When an As dopant on a S site (As_S) (4-fold site) in a sheet of HRhS₂ (1 of 16 replaced) is calculated with r2SCAN meta-GGA (remark: doubtful), the work function is 5.57 eV. When PdNiSb(110) in F-43m (t_film = 4.1 Å) is calculated with r2SCAN+rVV10, the work function is 4.73 eV. We ran rev-vdW-DF2 on Sr₃ZnIn(010) in Cmcm (t_film = 10.8 Å) and found that its work function is 2.59 eV. We ran optB88-vdW on the (100) surface of RhCo2Pt in I-4m2 (5.5 Å film) and found that its work function is 4.94 eV. When a thin (010)-oriented layer of WPt₂ (film thickness ~8 Å) is calculated with MS0, the work function is 5.21 eV. When SrPtAgGa₂(100) in P4/nmm (t_film = 6.6 Å) is calculated with r2SCAN meta-GGA, the work function is 3.66 eV. When Pb₃Sn₂SSe₄(100) in I4/mmm (t_film = 6.4 Å) is calculated with r2SCAN meta-GGA (remark: doubtful), the work function is 4.02 eV. When Cu₂In₂Sb(110) in C2/m (t_film = 10.5 Å) is calculated with r2SCAN meta-GGA, the work function is 4.43 eV.